DFT results

HSE06 on r²SCAN geometries run on amorphous InGaZnO4, metal with a share of the trapped electrons at an O vacancy holding one H (charge -1; with two electrons trapped on metals) (remark: such values missed their lab check; a learned potential made the glass; some sites may ionize in a larger cell; some sites include a lasting rearrangement of the glass; most sites are probably less stable than at charge +1) finished: size of the quadrupole coupling C_Q of ⁶⁷Zn (mean over 19 sites where that is Zn) = 22.5 MHz, size of the quadrupole coupling C_Q of ⁶⁷Zn (lowest of 19 sites where that is Zn) = 9.6 MHz, size of the quadrupole coupling C_Q of ⁶⁷Zn (highest of 19 sites where that is Zn) = 49.0 MHz, scatter (1σ) of the size of the quadrupole coupling C_Q of ⁶⁷Zn (over 19 sites where that is Zn) = 10.5 MHz, size of the quadrupole coupling C_Q of ⁶⁷Zn (mean over the 3 sites where it's bonded to 2 O and 1 H) = 30.6 MHz, size of the quadrupole coupling C_Q of ⁶⁷Zn (mean over the 12 sites where it's bonded to 3 O) = 20.8 MHz